{"compound": "trigonal LaSrNaF6", "space_group": "No. 143", "system": "O replacing F (O_F) (next to 8 F, 1 La, 1 Na and 2 Sr), 5.56% O substitution", "method": "evGW0@r2SCAN", "calculated energy gap between occupied and unoccupied states [eV]": 6.059}